formula  space group  system  method  remark  total spin magnetic moment of the cell [Bohr magnetons]  largest single-site spin moment (m_max) [Bohr magnetons]
Ag2Ga2Se3Te  C2  Sb substituting for Se (site 1 of 2), 1 in 12  GGA-PBEsol  doubtful  0.099  0.022